Computed values

| Crystal | Space group | Case | Functional | Calculated Eg [eV] | measured |
|---|---|---|---|---|---|
| ScAuAl | Pnma | no spin | DFT-r2SCAN | 0.00 | - |
| rubidium cadmium antimonide (RbCdSb) | #194 | - | DFT-HSE06 | 0.75 | - |
| potassium nickel selenide (K2Ni3Se4) | #69 | nonmagnetic calculation | DFT-PBE | 0.33 | - |
| ordered ZnI0.5Cl0.5 | #156 | - | DFT-HSE06 | 3.08 | - |
| Cs2AsF5 | #63 | - | GW (G0W0@r2SCAN) | 8.43 | - |
| cesium hexafluorohafnate (Cs2HfF6) | #225 | - | HSEsol | 9.44 | - |
| copper zinc gallium selenide (CuZn2GaSe4) | #17 | - | r2SCANh | 1.54 | - |
| Ce-Pt-Sn compound CePt2Sn2 | #129 | - | DFT-r2SCAN | 0.00 | CePt2Sn2 (phase not stated): band gap = 0 eV (a metal, no gap) |
| ruthenium rhodium boride (RuRh6B3) | #186 | - | DFT-r2SCAN | 0.00 | - |
| Cu2SiS3 | #44 | - | DFT-HSE06 | 1.15 | Cu2SiS3 (phase not stated): band gap = 2.56 eV |
| cesium nickel selenide (Cs2NiSe6) | #12 | - | DFT-HSE06 | 1.33 | - |
| Rb2ZrI6 | P-3m1 | - | r2SCAN+rVV10 | 1.94 | - |
| CsVCl6 | F-43m | - | DFT-r2SCAN | 1.12 | - |
| Cs2PbCl2F4 | I4/mmm | - | DFT-HSE06 | 3.92 | - |
| CrZrF6 | I4/mmm | - | r2SCAN+U | 1.66 | - |
| Mg2MoB5 | Amm2 | no spin | DFT-r2SCAN | 0.00 | - |
| Gd4Si2Bi | #122 | - | DFT-r2SCAN | 0.00 | - |
| ordered In0.25Al0.75P | #186 | - | DFT-HSE06 | 2.32 | - |
| sodium silver fluoride (NaAg4F5) | #166 | - | DFT-HSE06 | 1.91 | - |
| Cs2Li2HfTe4 | C222 | - | DFT-r2SCAN | 2.26 | - |
| thallium gold selenide (TlAuSe) | #51 | - | r2SCAN+rVV10 | 0.23 | - |
| Bi4TeS2 | #160 | - | DFT-PBEsol | 0.00 | - |
| BaCO3 | P-421m | - | DFT-HSE06 | 5.40 | - |
| CuHfNS | #129 | - | DFT-HSE06 | 1.85 | - |